BSE on r2SCAN predicts that TaOCl₃ (space group P4₂/mnm, tetragonal) (element: O) has an E_CBM − E_peak for the first O K-edge XANES peak (BSE) of 0.9 eV and an O K-edge linear dichroism of 4.09 Mb. BSE on r2SCAN predicts that (NO)(BF₄) (space group P2₁2₁2₁, orthorhombic) (element: O) has an E_CBM − E_peak for the first O K-edge XANES peak (BSE) of 7.5 eV and an O K-edge linear dichroism of 12.86 Mb. BSE on r2SCAN gives Cs₂AlOHF₅ (space group C2/m, monoclinic) (element: O) an E_CBM − E_peak for the first O K-edge XANES peak (BSE) of 7.6 eV and an O K-edge linear dichroism of 17.71 Mb. BSE on r2SCAN predicts that K5(O2)Br3 (space group P4/mbm) (element: O) has an E_CBM − E_peak for the first O K-edge XANES peak (BSE) of 3.3 eV and an O K-edge linear dichroism of 16.20 Mb.